Calculated properties

With HISS, we obtain for the Hf_U defect in hexagonal uranous-uranic oxide (16.7% Hf substitution) a theoretical gap between filled and empty levels of 4.399 eV, a net spin moment of the cell of 2 μB and a largest spin moment on one atom of 0.832 μB.
With HISS, we obtain for the Va_Si^{×} defect (4-fold site) in CaNiSi3 (I4mm) (25 atoms per supercell) a density of states within about 0.4 eV of the Fermi level of 0.233 states/eV per atom.
Calculations on a (010)-oriented surface of Ca6S5 (C2/m) (film thickness 11.9 Å) with WC (remark: doubtful: it includes the strain energy of another functional's geometry) yield a surface energy of 0.94 J/m2.
Calculations on Sr9CaSi6 (C2/m) with DFT (r2SCAN) yield a lattice constant a of 11.34 Å, a lattice constant b of 15.85 Å and a lattice constant c of 8.022 Å.
Calculations on N substituting for O (next to 1 Ge and 2 Ti) in TiGeO4 (Pmmm) (1 in 24) with DFT (r2SCAN) yield a net spin moment of the cell of 1 μB and a largest spin moment on one atom of 0.679 μB.
With HSE12s, we obtain for a (11-20)-oriented surface of Mn4AuC2As (P-6m2) (film thickness 4.4 Å) a density of states within about 0.2 eV of the Fermi level of 0.199 states/eV per atom, a spin polarisation near the Fermi level of 86.78 % and a largest spin moment on one atom of 3.877 μB.
With PET-OMAD-S (machine-learned potential), we obtain for a neutral Al-on-Co antisite in CoAl3 (P63/mmc) (32-atom cell, Al-rich) a formation energy of 2.02 eV.
With hybrid DFT (HSE06), we obtain for a neutral N vacancy (site 1 of 3) in Ga6N5P (R3) (24-atom cell, from the pure elements) (remark: doubtful: it includes the strain energy of another functional's geometry) a formation energy of 3.11 eV.
Calculations on PdNiGeSi (Pmc2_1) with PET-OMat-S (machine-learned potential) yield a bulk modulus of 140 GPa.
Calculations on the Cd_In defect in antiperovskite Ni3InN (substituted fraction x = 1/8) with DFT (r2SCAN) yield a lattice constant a of 3.834 Å, a mean distance from the doped site to its 12 nearest neighbours of 2.731 Å and a change in volume per atom of -0.217 %.
With OFR2, we obtain for Zr substituting for Ti (site 2 of 2) in Ti4TaV3C4 (R3m) (1 in 8) (remark: doubtful: it includes the strain energy of another functional's geometry) a substitution energy of 0.35 eV.
With hybrid DFT (HSE06), we obtain for K on the Rb site in tetragonal Rb<sub>2</sub>NiCl<sub>5</sub> (I4mm) (1 in 8) a theoretical widest gap near the Fermi level of 1.730 eV, a theoretical gap between filled and empty levels of 1.730 eV, a net spin moment of the cell of 4 μB and a largest spin moment on one atom of 0.969 μB.